Calculated properties

crystal, system, functional, remark, total energy relative to the perovskite end members (0.75 SrTiO3 + 0.25 PbTiO3) [meV per formula unit]
Pb-substituted perovskite SrTiO3 (2 Pb on Sr sites per 8 formula units), "single quasirandom configuration, fully relaxed at zero pressure", DFT (LDA), not checked against measurements, 12.0